Formula; System; Theory; Remark; Result
In-Ga-Zn oxide (amorphous, 2:1:1 metal atomic ratio); "O atom (bonded to 2 In, 1 Ga and 1 Zn; 2.60 Å from the defect) at an O vacancy holding one H (charge -1; as H on metal; the missing O was bonded to 1 In, 1 Ga and 1 Zn; nearest metals Ga at 1.5 Å, In at 1.8 Å, Zn at 2.1 Å, In at 3.6 Å and In at 3.6 Å)"; HSE06 on r2SCAN geometries; "such values missed their lab check; a learned potential made the glass; it may ionize in a larger cell; metals trap two of the electrons, and in HSE06 such forms are almost never as stable as charge +1"; ¹⁷O quadrupole coupling C_Q (eQV_zz/h) 3.41 MHz
the reaction Co(EtCp)* → Co* + (EtCp)* on Co/Si-terminated CoSi2(110); -; RPBE//rev-vdW-DF2; this method puts whole depositions too far uphill; reaction energy relative to isolated adsorbed species, without coadsorbate interactions -0.07 eV